With r²SCAN, we obtain for a neutral Ti vacancy (site 1 of 2) in ZrTi4Fe5 (space group P4/mmm) (40-atom cell) a mean outward NN displacement Δr around the defect of 0.038 Å and a displacement d$_{max}$ of the most displaced host atom of 0.200 Å. With r²SCAN, we obtain for Pt3Pd (space group P63/mmc) a volume per atom of 15.3 Å³/atom. With PBEsol, we obtain for double perovskite Ca$_2$FeReO$_6$ (0 1 0) (5.5 Å film) an ionisation energy of 4.55 eV. With LDA, we obtain for a Se atom occupying an I lattice site in NaICl$_2$ (space group P6$_3$/mmc, no. 194) (1 in 8) (remark: doubtful: it includes the strain energy of another functional's geometry) a substitution energy E$_{sub}$ of 1.64 eV. Calculations on MgTi5N6 (space group C2/m) with LDA yield an average DOS within approximately ±0.4 eV of the Fermi level of 0.324 states/eV per atom. With r2SCAN+rVV10, we obtain for P substituting for Se (site 4 of 4) in Pt4SSe4Te3 (space group P1) (1 in 8) (remark: doubtful: it includes the strain energy of another functional's geometry) a substitution energy E$_{sub}$ of 0.32 eV. With HSE06, we obtain for a Cu atom occupying a Mg lattice site (4-fold site) in Mg$_2$Ge$_3$O$_8$ (space group P6$_3$mc, no. 186) (1 in 4) (remark: doubtful) a calculated largest energy gap near the Fermi level of 2.791 eV. Calculations on Cu$_2$HgSiS$_2$Te$_2$ (space group Fmm2, no. 42) with HSE06 (remark: doubtful: a reported test of magnetic order or of stability may not show what is said of it) yield a calculated VBM–CBM gap of 0.84 eV. Calculations on Ag substituting for Au (7-fold site) in YScAu2Ge2 (space group P3m1) (1 in 8) with HSE06 (remark: doubtful: the average over energy may be far from the value at the Fermi level itself, and can even change the other way) yield an average DOS within approximately ±0.4 eV of the Fermi level of 0.274 states/eV per atom. Calculations on PdSe6I2 (space group P-1) with PET-OMat-S+D3(BJ) (machine-learned potential) (remark: doubtful: it relaxed to a cell whose proportions differ from the given one's by over 8%) yield a lowest zone-centre optic mode frequency (negative when imaginary) of 48.13 cm^-1. Calculations on Sr$_3$GeO$_5$ (space group I4/mcm, no. 140) with mBJ yield a calculated largest energy gap near the Fermi level of 4.678 eV and a calculated E$_{LUMO}$ − E$_{HOMO}$ of 4.678 eV. With LDA, we obtain for Ag$_2$ZnAsSe$_4$ (space group I$\bar{4}$, no. 82) an average DOS within approximately ±0.4 eV of the Fermi level of 0.326 states/eV per atom. Calculations on a neutral Cu vacancy (next to 2 P and 2 Si) in Ca2Cu4Si3P (space group P4mm) (30-atom cell) with HSE06 yield an average DOS within approximately ±0.4 eV of the Fermi level of 0.221 states/eV per atom. With PBEsol, we obtain for the (110) surface of ReGaSi (space group P4/nmm) (4.5 Å film) a calculated VBM–CBM gap of 0.00 eV. Calculations on neutral Cl on the Tl site in TlO$_3$Cl (space group R3m, no. 160) (35-atom cell) with LDA (remark: doubtful: the moment doesn't fit the electron count, so bands are partly filled on this k-mesh) yield a M$_{tot}$ per cell of 1.815 Bohr magnetons and a highest spin moment of any atom of 0.651 Bohr magnetons. Calculations on Li$_2$RaSiS$_4$ (1 0 0) (space group I$\bar{4}$2m, no. 121) (16.5 Å film) with r²SCAN yield a calculated VBM–CBM gap of 3.06 eV. With HSE12s, we obtain for BaSrPtGe (11$\bar{2}$0) (space group R3m, no. 160) (6.6 Å film) a calculated VBM–CBM gap of 0.00 eV. Calculations on a neutral Ir vacancy defect in IrCoCuSi (space group F$\bar{4}$3m, no. 216) (32-atom cell) with PBEsol yield an average DOS within approximately ±0.4 eV of the Fermi level of 0.751 states/eV per atom. With PET-OMAD-S (machine-learned potential), we obtain for Hg substituting for Al (next to 5 Al, 4 Co and 1 Sc) in ScCo4Al8 (space group Immm) (1 in 16) a substitution energy E$_{sub}$ of 1.18 eV. With HSE06, we obtain for a neutral Cu vacancy defect in SrCuAs (space group I4$_1$md, no. 109) (54-atom cell) (remark: doubtful) a calculated largest energy gap near the Fermi level of 0.641 eV and a calculated E$_{LUMO}$ − E$_{HOMO}$ of 0.000 eV. Calculations on neutral Ti on the Te site (3-fold site) in Ti$_4$SnTe$_8$ (space group I$\bar{4}$m2, no. 119) (26-atom cell, from the pure elements) with HSE06 (remark: doubtful: it includes the strain energy of another functional's geometry) yield a formation energy E$_f$ of 2.55 eV. Calculations on LiCuAg2Cl4 (space group I-42m) with HSE06 yield a mass density of 3.742 g/cm^3, an average nearest-neighbor distance of 2.432 Å, a lattice parameter a of 5.651 Å, a c-axis length of 11.89 Å, an average nearest-neighbor distance around Ag (CN = 4) of 2.608 Å and an average nearest-neighbor distance around Cu (CN = 4) of 2.370 Å. Calculations on GdNi$_2$O$_4$ (space group I4$_1$/a, no. 88) with r²SCAN yield an average DOS within approximately ±0.4 eV of the Fermi level of 0.387 states/eV per atom, an electron spin polarization in an energy window around E$_F$ of -54.00 % and a highest spin moment of any atom of 6.749 Bohr magnetons. With r2SCAN+D3(BJ), we obtain for a Sb atom occupying a Zr lattice site in reidite (zirconium silicate) (space group I4$_1$/a, no. 88) (1 in 4) a substitution energy E$_{sub}$ of 8.66 eV.